{"compound": "RbSnBr3", "space_group": "Pna21", "method": "an optimally tuned hybrid (PBE-based)", "tuned short-range Fock exchange fraction α [%]": 44.8, "spread Ω of the Wannier function used in the optimal tuning [Å²]": 2.04}
{"compound": "Cd₂NiWO₆", "space_group": "R3̄", "method": "r2SCAN+U", "maximum atomic magnetic moment μ_max [μ_B]": 1.72, "magnetic polarization J [T]": 0.00, "energy change from FM to the most stable non-FM ordering [meV per magnetic atom]": -8}
{"compound": "strontium lutetium oxide", "space_group": "Fd3̄m", "method": "r2SCANh", "net magnetization [μB/atom]": 0.00}
{"compound": "Ba3WO6", "space_group": "P-1", "method": "r2SCAN", "V/N [Å³/atom]": 16.7}
{"compound": "Ir2S3", "space_group": "Pbcn", "method": "r2SCAN", "net magnetization [μB/atom]": 0.00}
{"compound": "Sr₂LuPaO₆", "space_group": "P2₁/c", "method": "r2SCAN", "heat of formation [eV atom⁻¹]": -3.65}
{"compound": "CsBiSe2", "space_group": "R-3m", "method": "r2SCAN+rVV10", "ρ [g/cm3]": 6.19, "energy above the convex hull of competing phases [meV per atom]": -27, "cohesive energy (E_coh) [eV atom⁻¹]": 3.11}
{"compound": "Cs₄Sn₅", "space_group": "I4mm", "method": "r2SCAN", "net magnetization [μB/atom]": 0.00}